compound  space group  theory  remark  result
Sc-Zn-Al compound Sc₃Zn₇Al₂  #166  r²SCAN  metallic, and in good metals electrons carry most of the heat  K/G 1.64; speed of longitudinal sound waves 5.53 km s⁻¹; transverse wave speed c_T 3.21 km s⁻¹; average speed of sound 3.56 km s⁻¹; T_D 417 K; minimum lattice thermal conductivity κ_min 1.0 W/(m·K)
chromium zirconium titanium oxide (CrZrTiO₆)  #102  r²SCAN+U  -  Zr quadrupolar coupling magnitude 32.7 MHz; highest NQR transition frequency for Zr 9.75 MHz; V_zz(Ti) 2.60 ×10²¹ V/m²; Ti-site field-gradient asymmetry parameter 0.16; Ti quadrupolar coupling magnitude 15.5 MHz; highest NQR transition frequency for Ti 3.32 MHz
C₇H₅N₅  #11  r²SCAN+rVV10  -  valence-band separation E_v1 − E_v2 0.03 eV
Ni2FeO2(BO3)  Pbam  r²SCAN+U  -  elastic stiffness constant C11 335 GPa; elastic stiffness constant C12 140 GPa; elastic stiffness constant C13 118 GPa; elastic stiffness constant C22 378 GPa; elastic stiffness constant C23 109 GPa; elastic stiffness constant C33 287 GPa